Relaxed structures from a DFT study of these cases:
- C on Si's site with added H near the interface of Si4O5N2 on Si(001)
- C on Si's site near the interface of Si4O5N2 on Si(001)

They can include metastable forms and reference structures, such as a clean host or a free molecule. Learned potentials proposed many of the starting structures, and made any amorphous part.

A periodic cell (CH6N22O54Si153, charge -2), relaxed in r2SCAN:
236
Lattice="11.5491 0 0 0 11.5491 0 -0.5436 -0.5228 28.8671" pbc="T T T"
O 10.91 7.288 0.155
O 0.411 11.338 0.275
O 3.304 11.318 0.315
Si 10.317 11.414 0.511
Si 9.3 3.83 0.572
O 5.153 6.02 0.594
Si 4.946 11.253 0.638
Si 2.198 3.555 0.663
Si 4.572 7.529 0.654
Si 5.193 3.28 0.834
Si 9.47 7.445 1.014
Si 2.276 7.578 1.03
Si 1.849 11.346 1.123
Si 9.563 1.778 1.817
O 5.572 8.08 1.813
Si 5.475 5.229 2.046
Si 1.792 5.514 2.038
Si 9.557 9.578 1.97
Si 5.491 1.454 2.14
Si 1.835 1.824 2.236
Si 9.38 5.506 2.23
Si 5.545 9.663 2.292
Si 1.821 9.419 2.388
Si 7.59 1.724 3.27
Si 11.352 1.851 3.424
Si 7.394 5.597 3.429
Si 11.397 5.553 3.443
Si 7.625 9.645 3.402
Si 3.653 5.552 3.516
Si 11.341 9.448 3.529
Si 3.699 1.725 3.633
Si 3.697 9.559 3.743
Si 7.508 7.603 4.729
Si 7.593 -0.069 4.832
Si 7.496 3.649 4.766
Si 11.352 7.492 4.838
Si 11.365 11.44 4.805
Si 3.697 3.681 4.935
Si 11.364 3.696 4.885
Si 3.698 7.509 4.891
Si 3.649 11.444 5.056
Si 5.642 3.678 6.244
Si 9.407 3.699 6.217
Si 1.737 7.533 6.208
Si 9.411 7.528 6.174
Si 5.643 7.556 6.203
Si 5.662 11.424 6.234
Si 9.48 11.435 6.222
Si 1.738 3.681 6.256
Si 1.677 11.426 6.268
Si 9.448 9.474 7.546
Si 1.722 1.774 7.627
Si 5.625 1.763 7.61
Si 9.451 1.775 7.615
Si 1.741 5.626 7.594
Si 5.643 5.63 7.575
Si 9.427 5.641 7.594
Si 1.717 9.471 7.558
Si 5.616 9.483 7.57
Si 3.678 1.747 8.936
Si 3.693 5.64 8.937
Si 3.652 9.494 8.902
Si 7.534 9.49 8.94
Si 11.369 9.49 8.939
Si 7.52 1.737 8.985
Si 11.374 1.76 8.996
Si 7.519 5.649 8.993
Si 11.376 5.649 8.977
Si 3.658 -0.165 10.314
Si -0.161 3.692 10.318
Si 3.685 3.676 10.27
Si 7.52 3.677 10.293
Si -0.137 7.619 10.344
Si 3.656 7.592 10.288
Si 7.503 7.611 10.346
Si -0.149 -0.177 10.377
Si 7.495 11.359 10.387
Si 9.441 3.648 11.629
Si 5.596 3.676 11.638
Si 9.467 7.634 11.647
Si 5.517 -0.212 11.746
Si 9.458 -0.149 11.71
Si 1.782 3.652 11.653
Si 1.799 7.619 11.745
Si 5.533 7.701 11.685
Si 1.806 11.333 11.766
Si 9.484 5.629 12.839
Si 5.531 5.692 12.839
Si 5.555 1.747 13.025
Si 1.77 5.594 12.96
Si 1.768 1.749 13.074
Si 9.445 1.771 13.078
Si 9.457 9.509 13.1
Si 2.067 9.476 13.268
Si 5.36 9.516 13.296
Si 7.514 5.797 14.031
Si -0.207 5.465 14.243
Si 3.702 5.714 14.307
Si 7.47 1.741 14.395
Si -0.074 9.447 14.408
Si -0.167 1.728 14.453
Si 3.687 1.707 14.458
C 3.732 9.457 14.503
Si 7.486 9.635 14.53
Si 7.304 3.891 15.279
Si -0.125 7.391 15.523
Si 7.534 7.561 15.593
Si 3.747 11.129 15.641
Si 3.617 3.791 15.725
Si 3.748 7.721 15.672
Si -0.185 -0.216 15.824
Si -0.255 3.649 15.831
Si 7.618 -0.02 16.055
Si 9.056 3.877 16.723
Si 5.587 4.498 16.784
Si 1.752 6.967 16.837
Si 9.492 7.102 16.764
Si 5.735 6.872 16.898
Si 1.821 0.05 16.955
H 2.025 1.541 16.973
Si 1.736 4.422 17.024
Si 5.561 -0.109 17.249
N 9.271 5.443 17.401
Si 9.667 -0.034 17.468
O 8.28 2.771 17.748
O 1.413 7.867 18.189
O 5.373 10.09 18.234
O 6.011 3.957 18.323
N 5.602 1.325 18.359
N 9.78 7.638 18.419
O 10.2 1.128 18.538
Si 6.863 2.589 18.542
O 1.985 3.747 18.522
O 6.253 7.006 18.477
O 9.477 10.243 18.472
Si 9.684 6.008 18.931
Si 1.839 -0.079 19.304
Si 9.383 8.939 19.418
O 11.105 5.419 19.452
N 3.548 -0.122 19.608
O 3.417 8.652 19.601
Si 4.425 9.928 19.563
Si 4.523 1.307 19.746
Si 1.804 8.367 19.663
Si 7.114 7.067 19.85
N 1.042 1.483 19.883
Si 10.866 1.325 20.015
O 7.374 2.293 20.048
Si 1.917 3.039 19.98
N 7.791 8.662 20.007
N 1.173 9.979 20.033
N 8.463 5.927 20.107
N 3.473 2.516 20.537
O 1.336 7.089 20.645
O 7.559 -0.31 20.798
Si 0.429 5.688 20.795
O 10.354 9.035 20.773
O 5.406 9.703 20.833
O 10.621 0.007 20.914
O 10.154 2.504 20.888
H 6.129 6.834 20.909
O 1.312 4.28 20.952
Si 7.013 9.738 21.064
Si 7.035 1.18 21.192
Si -0.102 10.194 21.168
N 5.355 1.147 21.305
Si 8.998 5.649 21.709
Si 3.87 1.602 22.037
N 10.738 5.868 22.016
H 2.879 0.523 22.066
Si 9.245 2.673 22.243
O 8.617 4.157 22.206
O 7.98 1.662 22.415
O 8.088 6.69 22.555
O 7.323 9.27 22.601
O 0.547 10.364 22.66
Si 7.227 7.817 23.315
O 5.637 7.435 23.365
O 3.955 2.033 23.613
O 10.149 2.444 23.557
H 1.234 4.718 23.729
Si 10.949 6.163 23.705
O 10.793 7.75 24.058
Si 1.008 10.89 24.149
H 7.07 4.384 24.33
N 0.851 5.463 24.298
O 3.225 8.092 24.33
O 2.514 -0.064 24.357
O 9.639 5.538 24.452
O 0.05 0.557 24.604
Si 4.706 7.516 24.689
Si 3.588 1.043 24.897
Si 10.482 1.67 24.934
N 7.83 7.752 24.918
N 0.875 9.486 25.116
N 7.105 4.955 25.163
Si 8.379 6.089 25.317
Si 10.901 8.756 25.336
O 4.915 0.27 25.411
O 4.6 6.029 25.368
O 9.786 9.918 25.428
Si 2.193 8.503 25.538
O 9.21 0.921 25.601
N 5.372 8.624 25.822
O 11.009 2.786 25.966
Si 1.342 5.546 25.957
Si 7.054 8.834 26.037
N 7.27 10.556 26.023
O 3.034 1.963 26.106
Si 5.73 5.145 26.168
O 1.805 7.075 26.201
Si 8.899 11.016 26.252
O 2.475 4.471 26.38
O 2.954 9.384 26.645
Si 5.925 -0.08 26.656
O 10.881 7.909 26.707
N 5.096 3.674 26.79
N 8.866 6.159 26.939
Si 3.401 3.288 27.013
N -0.003 5.253 26.997
Si 4.445 9.102 27.178
O 6.484 1.303 27.29
Si -0.396 3.611 27.348
O 6.294 6.04 27.41
Si 10.455 6.509 27.423
O 7.452 8.382 27.55
O 9.232 11.008 27.838
Si 6.075 2.753 27.937
N 5.093 10.539 27.879
Si 7.627 6.796 27.957
O 0.733 2.84 28.191
O 4.356 7.875 28.205
O 9.882 3.581 28.305
O 7.436 3.445 28.466
H 1.212 7.3 28.54
N 3.191 2.982 28.721

A periodic cell (CH6N22O54Si153, charge -1, net moment 1 μB), relaxed in r2SCAN:
236
Lattice="11.5491 0 0 0 11.5491 0 -0.5436 -0.5228 28.8671" pbc="T T T"
O 10.91 7.288 0.155
O 0.404 11.346 0.295
O 3.305 11.322 0.327
Si 10.309 11.416 0.509
Si 9.3 3.835 0.571
O 5.154 6.023 0.599
Si 4.948 11.253 0.635
Si 2.195 3.555 0.657
Si 4.574 7.533 0.658
Si 5.192 3.281 0.83
Si 9.47 7.445 1.008
Si 2.275 7.581 1.028
Si 1.848 11.349 1.129
Si 9.563 1.784 1.82
O 5.566 8.077 1.83
Si 5.474 5.23 2.047
Si 1.793 5.517 2.037
Si 9.556 9.577 1.969
Si 5.489 1.458 2.143
Si 1.836 1.827 2.241
Si 9.38 5.511 2.231
Si 5.542 9.664 2.294
Si 1.82 9.42 2.389
Si 7.589 1.724 3.277
Si 11.352 1.857 3.428
Si 7.395 5.598 3.431
Si 11.398 5.553 3.445
Si 7.623 9.648 3.403
Si 3.652 5.554 3.518
Si 11.34 9.45 3.528
Si 3.699 1.726 3.638
Si 3.694 9.562 3.746
Si 7.506 7.605 4.726
Si 7.59 -0.069 4.834
Si 7.502 3.65 4.767
Si 11.353 7.495 4.834
Si 11.363 11.443 4.803
Si 3.699 3.684 4.936
Si 11.367 3.699 4.888
Si 3.7 7.511 4.889
Si 3.646 11.446 5.059
Si 9.48 -0.112 6.221
Si 5.646 3.676 6.243
Si 9.412 3.7 6.222
Si 1.737 7.534 6.205
Si 9.41 7.53 6.17
Si 5.643 7.556 6.202
Si 5.661 11.425 6.235
Si 1.741 3.682 6.258
Si 1.673 11.43 6.268
Si 9.449 9.475 7.545
Si 1.723 1.776 7.63
Si 5.628 1.762 7.612
Si 9.455 1.773 7.621
Si 1.743 5.63 7.597
Si 5.648 5.631 7.575
Si 9.425 5.645 7.597
Si 1.714 9.474 7.555
Si 5.617 9.483 7.57
Si 3.68 1.748 8.936
Si 3.696 5.639 8.934
Si 3.651 9.497 8.896
Si 7.534 9.491 8.939
Si 11.37 9.49 8.937
Si 7.522 1.737 8.988
Si -0.169 1.759 9.002
Si 7.519 5.651 8.998
Si 11.376 5.652 8.979
Si 3.661 -0.165 10.31
Si -0.164 3.694 10.317
Si 3.686 3.677 10.269
Si 7.521 3.678 10.294
Si -0.135 7.622 10.344
Si 3.659 7.596 10.28
Si 7.504 7.614 10.347
Si -0.144 -0.182 10.379
Si 7.497 11.359 10.387
Si 9.441 3.649 11.631
Si 5.596 3.676 11.637
Si 9.468 7.634 11.649
Si 5.518 -0.212 11.744
Si 9.46 -0.149 11.709
Si 1.781 3.654 11.65
Si 1.804 7.615 11.745
Si 5.532 7.702 11.686
Si 1.814 11.333 11.77
Si 9.486 5.63 12.84
Si 5.534 5.692 12.838
Si 5.555 1.748 13.024
Si 1.77 5.591 12.962
Si 1.765 1.751 13.072
Si 9.445 1.772 13.079
Si 9.458 9.51 13.099
Si 2.067 9.472 13.278
Si 5.363 9.515 13.3
Si 7.516 5.798 14.029
Si -0.206 5.463 14.243
Si 3.704 5.707 14.302
Si 7.469 1.739 14.394
Si -0.077 9.446 14.412
Si -0.168 1.727 14.452
Si 3.684 1.708 14.452
C 3.735 9.456 14.502
Si 7.491 9.635 14.528
Si 7.307 3.891 15.274
Si -0.125 7.389 15.523
Si 7.538 7.562 15.59
Si 3.743 11.132 15.64
Si 3.62 3.786 15.724
Si 3.748 7.715 15.665
Si -0.183 -0.215 15.824
Si -0.257 3.647 15.832
Si 7.618 -0.018 16.057
Si 9.055 3.875 16.723
Si 5.589 4.496 16.781
Si 1.751 6.969 16.838
Si 9.493 7.098 16.768
Si 5.737 6.876 16.898
Si 1.82 0.045 16.958
H 2.03 1.535 16.966
Si 1.739 4.413 17.025
Si 5.56 -0.111 17.254
N 9.271 5.44 17.399
Si 9.668 -0.038 17.472
O 8.277 2.764 17.737
O 1.413 7.867 18.187
O 5.368 10.083 18.225
O 6.013 3.957 18.316
N 5.599 1.324 18.353
N 9.78 7.635 18.417
O 10.201 1.127 18.534
Si 6.862 2.586 18.54
O 1.986 3.741 18.52
O 6.254 7.006 18.472
O 9.476 10.236 18.466
Si 9.683 6.004 18.933
Si 1.839 -0.082 19.31
O 11.105 5.417 19.447
Si 9.382 8.936 19.419
N 3.549 -0.124 19.602
O 3.416 8.649 19.595
Si 4.424 9.924 19.561
Si 4.521 1.305 19.746
Si 1.804 8.364 19.665
N 1.041 1.479 19.88
Si 7.112 7.066 19.851
Si 10.865 1.323 20.015
O 7.375 2.29 20.043
Si 1.916 3.036 19.982
N 7.79 8.66 20.004
N 1.172 9.977 20.033
N 8.46 5.924 20.106
N 3.472 2.514 20.535
O 1.335 7.086 20.641
O 7.558 -0.312 20.791
Si 0.428 5.685 20.794
O 10.355 9.032 20.771
O 5.406 9.701 20.828
O 10.618 0.002 20.908
O 10.153 2.502 20.886
O 1.31 4.278 20.947
H 6.122 6.831 20.904
Si 7.013 9.737 21.064
Si 7.036 1.178 21.19
Si -0.103 10.192 21.17
N 5.356 1.146 21.301
Si 8.997 5.648 21.71
Si 3.872 1.601 22.037
N 10.737 5.867 22.014
H 2.881 0.521 22.065
Si 9.245 2.672 22.243
O 8.615 4.156 22.204
O 7.98 1.66 22.412
O 8.085 6.691 22.552
O 7.323 9.271 22.6
O 0.546 10.365 22.66
Si 7.226 7.818 23.315
O 5.636 7.436 23.366
O 3.957 2.032 23.614
O 10.15 2.444 23.555
H 1.241 4.722 23.728
Si 10.95 6.163 23.704
O 10.794 7.749 24.06
Si 1.007 10.891 24.15
H 7.066 4.386 24.33
N 0.851 5.462 24.298
O 3.225 8.095 24.333
O 2.514 -0.064 24.357
O 9.638 5.538 24.45
O 0.05 0.558 24.605
Si 4.705 7.518 24.689
Si 3.587 1.042 24.896
Si 10.482 1.671 24.933
N 7.83 7.752 24.918
N 0.875 9.488 25.119
N 7.104 4.955 25.165
Si 8.379 6.088 25.315
Si 10.901 8.756 25.336
O 4.915 0.271 25.414
O 4.599 6.031 25.37
O 9.786 9.918 25.43
Si 2.192 8.504 25.54
O 9.209 0.923 25.602
N 5.373 8.623 25.824
O 11.006 2.786 25.967
Si 1.341 5.547 25.956
Si 7.055 8.834 26.037
N 7.27 10.556 26.026
O 3.034 1.962 26.108
Si 5.729 5.147 26.167
O 1.803 7.076 26.204
Si 8.899 11.018 26.249
O 2.473 4.471 26.384
Si 5.926 -0.078 26.655
O 10.879 7.912 26.71
O 2.953 9.381 26.652
N 5.095 3.676 26.792
N 8.865 6.157 26.939
Si 3.4 3.289 27.009
N -0.002 5.254 26.999
Si 4.447 9.103 27.178
O 6.484 1.303 27.296
Si -0.398 3.613 27.345
O 6.291 6.039 27.413
Si 10.455 6.51 27.421
O 7.454 8.382 27.551
O 9.23 11.011 27.839
Si 6.075 2.755 27.934
N 5.093 10.542 27.882
Si 7.626 6.796 27.952
O 0.724 2.836 28.196
O 4.364 7.884 28.217
O 9.882 3.586 28.309
O 7.431 3.447 28.477
H 1.211 7.299 28.539
N 3.188 2.983 28.723

A periodic cell (CH6N22O54Si153), relaxed in r2SCAN:
236
Lattice="11.5491 0 0 0 11.5491 0 -0.5436 -0.5228 28.8671" pbc="T T T"
O 10.913 7.289 0.16
O 3.308 11.325 0.344
O 0.4 11.352 0.316
Si 10.305 11.417 0.512
Si 9.302 3.84 0.574
O 5.158 6.025 0.61
Si 4.952 11.254 0.637
Si 2.195 3.556 0.659
Si 4.579 7.535 0.667
Si 5.192 3.283 0.83
Si 9.472 7.445 1.007
Si 2.277 7.583 1.031
Si 1.849 11.352 1.139
Si 9.565 1.79 1.827
O 5.563 8.074 1.851
Si 1.795 5.52 2.041
Si 9.557 9.575 1.972
Si 5.49 1.462 2.15
Si 5.474 5.231 2.053
Si 1.838 1.83 2.25
Si 9.383 5.514 2.237
Si 5.541 9.665 2.301
Si 1.82 9.42 2.394
Si 7.59 1.724 3.287
Si 11.352 1.861 3.434
Si 7.399 5.598 3.438
Si 11.401 5.555 3.45
Si 7.624 9.65 3.408
Si 3.652 5.558 3.525
Si 11.34 9.452 3.531
Si 3.7 1.728 3.647
Si 3.693 9.566 3.753
Si 7.505 7.606 4.727
Si 7.59 -0.068 4.84
Si 7.51 3.65 4.773
Si 11.355 7.497 4.835
Si 11.363 11.446 4.803
Si 3.703 3.687 4.941
Si 11.371 3.702 4.894
Si 3.701 7.513 4.892
Si 3.644 11.448 5.066
Si 9.481 -0.109 6.224
Si 5.65 3.674 6.245
Si 9.42 3.7 6.231
Si 1.738 7.536 6.207
Si 9.411 7.532 6.17
Si 5.644 7.557 6.205
Si 5.661 11.426 6.239
Si 1.67 -0.114 6.27
Si 1.745 3.685 6.264
Si 9.449 9.478 7.549
Si 1.725 1.777 7.635
Si 5.632 1.762 7.617
Si 9.46 1.77 7.632
Si 1.746 5.634 7.604
Si 5.654 5.633 7.58
Si 9.424 5.65 7.606
Si 1.713 9.478 7.556
Si 5.62 9.484 7.573
Si 3.683 1.751 8.938
Si 3.7 5.639 8.936
Si 3.651 9.5 8.893
Si 7.534 9.492 8.942
Si 11.371 9.49 8.939
Si 7.524 1.738 8.995
Si -0.161 1.759 9.013
Si 7.52 5.654 9.006
Si 11.377 5.657 8.985
Si 3.664 -0.165 10.308
Si -0.166 3.696 10.32
Si 3.688 3.678 10.271
Si 7.523 3.68 10.298
Si -0.134 7.626 10.347
Si 3.662 7.601 10.275
Si -0.138 -0.188 10.387
Si 7.501 -0.188 10.389
Si 7.506 7.618 10.351
Si 5.598 3.676 11.64
Si 9.441 3.652 11.636
Si 5.519 -0.209 11.745
Si 9.461 -0.147 11.713
Si 1.781 3.657 11.651
Si 1.811 7.611 11.747
Si 9.47 7.634 11.655
Si 5.531 7.703 11.689
Si 1.826 -0.214 11.778
Si 9.489 5.63 12.845
Si 5.537 5.693 12.84
Si 5.557 1.749 13.026
Si 1.772 5.59 12.966
Si 1.762 1.756 13.074
Si 9.446 1.776 13.083
Si 9.46 9.513 13.101
Si 2.067 9.467 13.292
Si 5.366 9.516 13.306
Si 7.518 5.801 14.029
Si -0.203 5.461 14.245
Si 3.708 5.7 14.3
Si 3.682 1.711 14.449
Si 7.47 1.739 14.396
Si -0.08 9.447 14.42
Si -0.168 1.728 14.455
C 3.737 9.456 14.502
Si 7.496 9.636 14.529
Si 7.311 3.894 15.273
Si -0.126 7.387 15.525
Si 7.542 7.564 15.591
Si 3.741 11.135 15.642
Si 3.625 3.784 15.727
Si 3.748 7.709 15.66
Si -0.181 -0.213 15.827
Si -0.256 3.646 15.835
Si 7.62 -0.016 16.062
Si 9.055 3.874 16.726
Si 5.592 4.496 16.782
Si 1.751 6.972 16.842
Si 9.494 7.096 16.775
Si 5.74 6.882 16.9
Si 1.821 0.042 16.965
H 2.035 1.532 16.956
Si 1.744 4.406 17.03
Si 5.561 -0.11 17.261
N 9.272 5.438 17.4
Si 9.67 -0.039 17.479
O 8.274 2.759 17.73
O 1.415 7.869 18.186
O 5.364 10.078 18.217
N 5.599 1.325 18.35
O 6.018 3.958 18.312
N 9.782 7.633 18.418
O 10.204 1.127 18.532
Si 6.864 2.585 18.543
O 1.99 3.734 18.519
O 6.256 7.007 18.469
O 9.477 10.23 18.461
Si 9.685 6.002 18.938
Si 1.841 -0.084 19.318
O 11.108 5.415 19.446
Si 9.383 8.933 19.423
N 3.552 -0.126 19.597
O 3.418 8.646 19.588
Si 4.425 9.921 19.56
Si 4.522 1.305 19.749
Si 1.806 8.363 19.668
N 1.043 1.476 19.879
Si 7.112 7.065 19.854
Si 10.866 1.321 20.018
O 7.378 2.287 20.041
Si 1.919 3.033 19.986
N 7.791 8.659 20.003
N 1.175 9.975 20.036
N 8.461 5.923 20.107
N 3.474 2.511 20.536
O 1.336 7.083 20.638
O 7.561 -0.313 20.787
Si 0.428 5.683 20.796
O 10.358 9.029 20.77
O 5.41 9.7 20.823
O 10.618 -0.003 20.904
O 10.155 2.501 20.887
O 1.311 4.275 20.945
H 6.117 6.83 20.902
Si 7.016 9.737 21.065
Si 7.04 1.176 21.192
Si -0.101 10.189 21.174
N 5.359 1.144 21.3
Si 8.997 5.648 21.714
Si 3.876 1.598 22.043
N 10.738 5.867 22.015
H 2.888 0.516 22.064
Si 9.248 2.672 22.246
O 8.616 4.154 22.204
O 7.984 1.658 22.412
O 8.084 6.691 22.552
O 7.325 9.271 22.6
O 0.547 10.365 22.663
Si 7.227 7.819 23.318
O 5.637 7.439 23.37
O 3.96 2.03 23.617
O 10.153 2.446 23.558
H 1.232 4.711 23.739
Si 10.951 6.164 23.707
O 10.797 7.749 24.064
Si 1.008 10.891 24.154
H 7.065 4.388 24.334
N 0.852 5.461 24.302
O 3.226 8.099 24.341
O 2.516 -0.065 24.361
O 9.638 5.539 24.451
O 0.051 0.558 24.608
Si 4.706 7.519 24.693
Si 3.588 1.042 24.9
Si 10.483 1.671 24.935
N 7.832 7.753 24.922
N 0.876 9.489 25.125
N 7.104 4.955 25.17
Si 8.38 6.088 25.317
Si 10.903 8.757 25.34
O 4.916 0.272 25.421
O 4.598 6.033 25.376
O 9.787 9.918 25.437
Si 2.193 8.505 25.546
O 9.21 0.925 25.607
N 5.375 8.623 25.832
O 11.007 2.785 25.973
Si 1.342 5.548 25.959
Si 7.058 8.835 26.041
N 7.272 10.557 26.033
O 3.036 1.961 26.114
Si 5.73 5.149 26.17
O 1.803 7.077 26.21
Si 8.901 11.019 26.251
O 2.472 4.471 26.392
Si 5.929 -0.077 26.66
O 10.879 7.913 26.715
O 2.953 9.377 26.665
N 5.095 3.678 26.799
N 8.866 6.155 26.943
Si 3.401 3.289 27.01
N 0 5.254 27.006
Si 4.449 9.104 27.184
O 6.486 1.303 27.306
Si -0.398 3.614 27.347
O 6.291 6.037 27.421
Si 10.456 6.51 27.423
O 7.456 8.382 27.557
O 9.231 11.015 27.844
Si 6.076 2.758 27.935
N 5.095 10.544 27.889
Si 7.626 6.796 27.951
O 0.718 2.832 28.206
O 4.374 7.892 28.235
O 9.883 3.589 28.317
O 7.428 3.449 28.492
H 1.215 7.298 28.541
N 3.187 2.984 28.729

A periodic cell (CH6N22O54Si153), relaxed in HSE06:
236
Lattice="11.5491 0 0 0 11.5491 0 -0.5436 -0.5228 28.8671" pbc="T T T"
O 10.916 7.277 0.155
O 0.395 11.353 0.34
O 3.303 11.32 0.361
Si 10.303 11.415 0.531
Si 9.304 3.827 0.576
O 5.159 6.031 0.629
Si 4.945 11.249 0.642
Si 2.196 3.561 0.665
Si 4.579 7.538 0.689
Si 5.178 3.29 0.833
Si 9.479 7.44 1
Si 2.279 7.578 1.057
Si 1.846 11.351 1.154
Si 9.57 1.788 1.844
O 5.561 8.077 1.871
Si 9.562 9.568 1.981
Si 5.486 1.465 2.149
Si 5.47 5.232 2.066
Si 1.803 5.515 2.062
Si 9.388 5.51 2.234
Si 1.844 1.833 2.257
Si 5.54 9.667 2.313
Si 1.82 9.42 2.41
Si 7.589 1.722 3.29
Si 11.358 1.862 3.445
Si 7.404 5.592 3.443
Si 7.627 9.647 3.413
Si 3.656 5.558 3.541
Si 11.402 5.551 3.458
Si 11.34 9.449 3.544
Si 3.705 1.728 3.655
Si 3.694 9.567 3.764
Si 7.509 7.603 4.73
Si 7.593 -0.07 4.843
Si 7.514 3.646 4.778
Si 11.357 7.493 4.842
Si 11.366 11.446 4.809
Si 11.374 3.701 4.903
Si 3.705 7.514 4.901
Si 3.708 3.685 4.951
Si 3.648 11.45 5.075
Si 9.484 -0.11 6.227
Si 9.422 3.697 6.238
Si 1.74 7.534 6.212
Si 9.413 7.53 6.175
Si 5.65 7.556 6.209
Si 5.666 11.425 6.242
Si 1.672 -0.115 6.275
Si 1.749 3.684 6.269
Si 5.656 3.672 6.251
Si 1.729 1.776 7.638
Si 5.638 1.76 7.62
Si 9.464 1.767 7.637
Si 1.75 5.633 7.608
Si 5.659 5.632 7.582
Si 9.427 5.649 7.61
Si 1.716 9.477 7.558
Si 5.625 9.483 7.575
Si 9.453 9.477 7.55
Si 3.687 1.749 8.938
Si 3.705 5.638 8.937
Si 3.655 9.5 8.892
Si 7.538 9.492 8.943
Si 11.375 9.49 8.939
Si 7.528 1.734 8.998
Si -0.157 1.756 9.016
Si -0.168 5.657 8.988
Si 7.524 5.654 9.008
Si 3.668 -0.166 10.307
Si -0.161 3.695 10.319
Si 3.693 3.677 10.268
Si 7.528 3.679 10.296
Si -0.128 7.627 10.347
Si 3.666 7.602 10.273
Si 7.509 7.619 10.352
Si -0.132 11.358 10.388
Si 7.505 11.358 10.392
Si 1.787 3.658 11.647
Si 5.602 3.673 11.635
Si 9.446 3.651 11.632
Si 5.522 -0.212 11.744
Si 9.466 -0.148 11.712
Si 1.816 7.612 11.746
Si 9.475 7.636 11.651
Si 5.533 7.705 11.686
Si 1.832 11.332 11.778
Si 9.495 5.632 12.836
Si 5.539 5.69 12.828
Si 5.56 1.748 13.021
Si 1.778 5.591 12.96
Si 1.766 1.756 13.068
Si 9.45 1.777 13.078
Si 9.463 9.513 13.099
Si 2.077 9.465 13.293
Si 5.365 9.513 13.306
Si 7.521 5.801 14.012
Si -0.198 5.465 14.237
Si 3.715 5.699 14.29
Si -0.164 1.733 14.447
Si 3.685 1.709 14.441
Si 7.473 1.739 14.389
Si -0.076 9.448 14.417
C 3.74 9.452 14.499
Si 7.498 9.637 14.524
Si 7.317 3.897 15.259
Si -0.12 7.387 15.521
Si 7.547 7.558 15.573
Si 3.757 7.708 15.643
Si 3.741 11.132 15.63
Si 3.629 3.783 15.713
Si -0.179 -0.207 15.817
Si -0.254 3.653 15.822
Si 7.618 -0.013 16.054
Si 9.056 3.878 16.716
Si 5.596 4.498 16.763
Si 1.765 6.966 16.825
Si 9.494 7.088 16.764
Si 1.824 0.058 16.948
H 2.041 1.547 16.918
Si 5.749 6.881 16.887
Si 1.75 4.408 17.013
Si 5.554 -0.104 17.253
N 9.277 5.437 17.398
Si 9.671 -0.034 17.469
O 8.267 2.756 17.704
O 1.447 7.857 18.174
O 5.357 10.09 18.209
N 5.59 1.332 18.334
O 6.016 3.953 18.289
N 9.768 7.637 18.401
O 9.475 10.231 18.439
O 10.203 1.124 18.529
Si 6.86 2.583 18.522
O 1.986 3.741 18.503
O 6.271 7.013 18.453
Si 9.681 6.012 18.934
Si 1.843 -0.074 19.303
O 11.102 5.435 19.447
Si 9.384 8.941 19.408
N 3.551 -0.115 19.585
O 3.427 8.657 19.589
Si 4.426 9.935 19.554
Si 4.52 1.315 19.735
Si 1.819 8.365 19.655
Si 7.118 7.079 19.843
N 1.044 1.484 19.862
Si 10.871 1.318 20.011
O 7.377 2.28 20.016
Si 1.917 3.042 19.971
N 7.795 8.672 19.997
N 1.184 9.979 20.014
N 8.462 5.939 20.106
N 3.469 2.516 20.524
O 1.341 7.093 20.628
O 10.37 9.035 20.743
O 7.56 -0.307 20.804
Si 0.43 5.697 20.789
O 5.413 9.715 20.812
O 10.637 -0.006 20.893
O 10.159 2.484 20.894
O 1.31 4.287 20.927
H 6.117 6.849 20.887
Si 7.015 9.742 21.064
Si 7.035 1.185 21.178
Si -0.087 10.187 21.157
N 5.356 1.16 21.279
Si 9.002 5.659 21.711
Si 3.875 1.602 22.027
N 10.742 5.887 22.012
H 2.891 0.517 22.05
Si 9.248 2.671 22.245
O 8.639 4.16 22.189
O 7.968 1.681 22.398
O 8.074 6.688 22.549
O 7.313 9.262 22.593
O 0.559 10.355 22.647
Si 7.216 7.815 23.314
O 5.628 7.438 23.372
O 3.967 2.021 23.604
O 10.13 2.43 23.568
H 1.246 4.74 23.719
Si 10.947 6.171 23.706
O 10.791 7.751 24.076
Si 1.009 10.884 24.141
H 7.069 4.379 24.346
N 0.841 5.46 24.3
O 3.228 8.087 24.348
O 2.507 -0.053 24.35
O 9.63 5.547 24.438
O 0.037 0.539 24.589
Si 4.707 7.514 24.7
Si 3.59 1.041 24.89
Si 10.479 1.653 24.938
N 7.817 7.752 24.918
N 0.881 9.484 25.117
N 7.109 4.954 25.174
Si 8.377 6.095 25.31
O 4.907 0.259 25.419
O 4.611 6.03 25.382
Si 10.909 8.753 25.352
Si 2.192 8.493 25.548
O 9.785 9.902 25.472
O 9.216 0.906 25.622
N 5.369 8.619 25.841
O 11.014 2.758 25.978
Si 1.336 5.539 25.954
Si 7.051 8.832 26.044
N 7.267 10.554 26.047
O 3.052 1.968 26.102
Si 5.739 5.148 26.177
O 1.8 7.064 26.207
Si 8.898 11.009 26.275
O 2.469 4.465 26.383
Si 5.915 -0.085 26.661
O 10.9 7.903 26.721
O 2.948 9.356 26.672
N 5.098 3.682 26.807
N 8.873 6.166 26.932
Si 3.403 3.292 27.006
N -0.007 5.239 26.997
Si 4.443 9.095 27.194
O 6.458 1.298 27.308
Si -0.406 3.601 27.346
O 6.303 6.029 27.429
Si 10.461 6.504 27.419
O 7.455 8.377 27.555
Si 6.065 2.752 27.942
Si 7.636 6.796 27.945
N 5.082 10.539 27.893
O 9.223 11.011 27.868
O 0.703 2.841 28.229
O 9.864 3.574 28.299
O 4.371 7.897 28.258
O 7.418 3.418 28.517
H 1.219 7.277 28.564
N 3.181 2.991 28.724
